Crystal  Case  Theory  Remark  Out-of-plane electric field in the film (negative if it opposes the polarization) [MV/cm]
WZ Al0.67Sc0.33N(0001) between (0001)-oriented ruthenium plates with no voltage across them  10 cation planes thick, ordered alloy with zigzag chains of the rarer cation, hcp Ru strained to fit the film, abrupt single-domain model  TASK on r2SCAN+rVV10 geometries  not checked against measurements  1.5
Pt(001)/P4mm-PbTiO3(001)/Pt(001) junction in short circuit  17 cation planes thick, ending in TiO2, fcc Pt strained to fit the film, abrupt single-domain model, with Al in place of all the outermost cations at its top interface, polarized toward the top interface, reached by spontaneous reversal from the opposite polarity  LDA on r2SCAN+rVV10 geometries  not checked against measurements; carriers spilled into the film in r2SCAN+rVV10, so barriers and fields reflect a pinned band edge, not the interface  -1.9
ferroelectric orthorhombic (Pca2_1) Hf0.5Zr0.5O2(001) sandwiched between short-circuited W(001) electrodes  8 cation planes thick, ordered alloy, bcc W strained to fit the film, abrupt single-domain model, polarization counted from cubic fluorite  PBEsol on r2SCAN+rVV10 geometries  not checked against measurements; the electrode is strained by up to 5.2%  1.7
short-circuited thin-film capacitor of (001)-oriented P4mm PbTiO3 contacted by the SrO planes of two SrRuO3(001) electrodes  17 cation planes thick, ending in TiO2, cubic perovskite SrRuO3 strained to fit the film, abrupt single-domain model, with Nb in place of all the outermost cations at its top interface, polarized away from the top interface, reached by spontaneous reversal from the opposite polarity  LDA on r2SCAN+rVV10 geometries  not checked against measurements; sensitive to the k-mesh; carriers spilled into the film in r2SCAN+rVV10, so barriers and fields reflect a pinned band edge, not the interface  -1.6
a shorted capacitor of wurtzite Al0.75Y0.25N (0001) between Hf(0001) electrodes  8 cation planes thick, ordered alloy with zigzag chains of the rarer cation, hcp Hf strained to fit the film, single domain  RPBE on r2SCAN+rVV10 geometries  not checked against measurements; the electrode is strained by up to 5.0%; an interface reacted; a band edge may be pinned at the Fermi level  2.9
parallel-plate capacitor of wurtzite-type Al0.67Sc0.33N(0001) with both W(110) plates grounded  8 cation planes thick, ordered alloy with zigzag chains of the rarer cation, bcc W strained to fit the film, abrupt single-domain model, with 1/3 N added for each outermost cation at its top interface, polarized away from the top interface  TASK on r2SCAN+rVV10 geometries  not checked against measurements  1.3
a shorted capacitor of polar (Pca21) Hf0.5Zr0.5O2 (001) between Ti-ended TiN(111) electrodes  8 cation planes thick, ordered alloy, rock-salt TiN strained to fit the film, abrupt single-domain model, polarization counted from cubic fluorite, with 1/2 N added for each outermost cation at its top interface, polarized away from the top interface  TASK on r2SCAN+rVV10 geometries  not checked against measurements; the film became distorted at an interface  -5.3
short-circuited Mo(110)/Hf0.5Zr0.5O2(001)/Mo(110) capacitor with a polar Pca2_1 film  8 cation planes thick, ordered alloy, bcc Mo strained to fit the film, abrupt single-domain model, polarization counted from cubic fluorite, with Al in place of all the outermost cations and 1/2 O removed for each outermost cation at its top interface, polarized toward the top interface  LDA on r2SCAN+rVV10 geometries  not checked against measurements  -2.6
short-circuited Mo(110)/ZrO2(001)/Mo(110) capacitor with a polar Pca2_1 film  8 cation planes thick, bcc Mo strained to fit the film, abrupt single-domain model, polarization counted from cubic fluorite, with 1 O added for each outermost cation at its top interface, polarized toward the top interface  LDA on r2SCAN+rVV10 geometries  not checked against measurements  0.2
MoN(0001)/w-Al0.86Sc0.14N(0001)/MoN(0001) junction in short circuit with Mo termination of both electrodes  8 cation planes thick, ordered alloy with zigzag chains of the rarer cation, NiAs-type MoN strained to fit the film, abrupt single-domain model  r2SCAN+rVV10  not checked against measurements  3.4
a shorted capacitor of polar (Pca21) Hf0.5Zr0.5O2 (001) between RuAl(110) electrodes  8 cation planes thick, ordered alloy, CsCl-type RuAl strained to fit the film, abrupt single-domain model, polarization counted from cubic fluorite, with 1 O removed for each outermost cation at its top interface, polarized away from the top interface  TASK on r2SCAN+rVV10 geometries  not checked against measurements  1.6
a shorted capacitor of polar (Pca21) HfO2 (111) between Ru(0001) electrodes  6 cation planes thick, hcp Ru strained to fit the film, abrupt single-domain model, polarization counted from cubic fluorite, with 1/2 N added for each outermost cation at its top interface, polarized away from the top interface  r2SCAN+rVV10  not checked against measurements  -1.2